Calculated properties

Within r2SCAN+rVV10, acetylacetone (enol) adsorbed on Si(110), with one H on each top Si atom (molecular adsorption, coverage 0.80 nm⁻²) (remark: at best metastable, as a reacted form is lower in r2SCAN+rVV10) is found to have an adsorption-induced deformation energy of the surface of 0.01 eV, an adsorbate strain energy (distortion/interaction analysis) of 0.00 eV, an interaction energy of the strained adsorbate and surface in the distortion/interaction analysis of -0.40 eV and an E_ads,nl (nonlocal dispersion part of the adsorption energy) of -0.27 eV.

tris(N,N'-diisopropylformamidinato)yttrium adsorbed on α-cristobalite SiO2(101) with 4.9 single silanols per nm² (molecular adsorption, coverage 0.61 nm⁻²) was studied in rev-vdW-DF2//r2SCAN+rVV10 (remark: the same calculation in r2SCAN+rVV10 missed its lab check), where its adsorption energy (negative if bound) equals -1.00 eV.

Within harmonic transition-state theory on optB88-vdW//rev-vdW-DF2, CHNH₂* → CHNH* + H* on the Al-terminated RuAl(100) surface (remark: the same calculation in rev-vdW-DF2 missed its lab check on barriers) is found to have a log10 of the forward rate constant in s⁻¹ at 200 °C of 6.8, a log10 of the forward rate constant in s⁻¹ at 300 °C of 8.0, a log10 of the forward rate constant in s⁻¹ at 400 °C of 8.8 and a log10(k_rev/s⁻¹) at 300 °C, per site at unit coverages of 0.4.

Within PBEsol + defect scattering theory, fluorine in an interstitial position in rhodium (Fm3̄m, no. 225) is found to have a specific residual resistivity (dilute limit) of 4.19 μΩ cm per at.%.

Within LAK on r2SCAN geometries, an O atom (bonded to 4 Zn; 3.23 Å from the defect) at interstitial H (charge -1; as a hydroxyl; nearest metals In at 2.5 Å, In at 2.5 Å, In at 2.6 Å, Zn at 2.9 Å and Ga at 3.1 Å) in amorphous InGaZnO₄ (a-InGaZnO₄) (remark: such values missed their lab check; a learned potential made the glass; metals trap two of the electrons, and in HSE06 such forms are almost never as stable as charge +1; includes a lasting rearrangement of the glass) is found to have a NQCC C_Q for ¹⁷O of 2.21 MHz.

The etch step *Hf + *OH + HBr(g) → *Hf-Br + H2O(g) (HBr turning OH into H2O) on aminated monoclinic HfO₂(001) with bridging NH₂ and OH densities of 3.8 and 3.8 nm⁻² (1.06 nm^2 surface supercell) was studied in r2SCAN+rVV10 (remark: other bonds change too; the surface is metastable, as it has a lower form), where its difference in zero-point vibrational energy between the separated products and the separated reactants equals 0.04 eV.

Within DFT (r2SCAN), a Ga atom (bonded to 4 O; 2.64 Å from the defect) at an O vacancy (charge +2; the missing O was bonded to 2 Ga and 2 Zn; nearest metals Ga at 1.8 Å, Zn at 2.3 Å, Zn at 2.6 Å, Ga at 2.6 Å and Zn at 3.0 Å) in amorphous oxide of Ga and Zn in the atomic ratio 2:1 (remark: not checked against measurements; a learned potential made the glass; includes a lasting rearrangement of the glass; without the cell's charged background, about 0.2 eV higher per unit of positive charge; with the core hole its sign may differ) is found to have an initial-state ΔBE(Ga 1s) vs. the Ga mean in the defect-free film of 0.39 eV and an initial-state Ga 1s core-level binding energy shift relative to the same atom in the defect-free structure of 0.56 eV.

A vacancy on the gallium sublattice in gallium nitride (charge -1, spin 1, about Cs symmetry, nucleus: Ga with 4 N at 1.86 to 1.98 Å, 3.85 Å from the atom with the most spin, mean of 2 alike) was studied in DD-PBE0 on HSE06 geometries (remark: the isotropic part lacks core polarization), where its ⁶⁹Ga isotropic hyperfine coupling equals -5.91 MHz and its ⁶⁹Ga anisotropic hyperfine parameter b (A∥ = a + 2b) equals 0.42 MHz.